Simulation summary

Cl-covered Ge(111), reaction SiCl2(g) + Cl* → SiCl3* (insertion in a surface bond) at a surface Ge atom, cell cross-section 1.25 nm² parallel to the surface | r2SCAN+rVV10 | TS distance between the Si and Ge atoms that become bonded 3.00 Å | TS distance between the Si and Cl atoms that become bonded 2.40 Å | d(Ge–Cl) at the TS (bond cleaved) 2.31 Å | lower bound on the imaginary frequency of the transition state 99 1/cm
H/Si(001)-(2×1), reaction SiH4(g) + H* → SiH3* + H2(g) (exchange with a surface group; the two bonds swap partners) at a surface Ge atom next to Ge, cell cross-section 2.36 nm² parallel to the surface | r2SCAN+rVV10 | TS distance between the Si and Ge atoms that become bonded 2.73 Å | TS distance between the two H atoms that become bonded 1.11 Å | d(Si–H) at the TS (bond cleaved) 1.68 Å | d(Ge–H) at the TS (bond cleaved) 1.94 Å | lower bound on the imaginary frequency of the transition state 1322 1/cm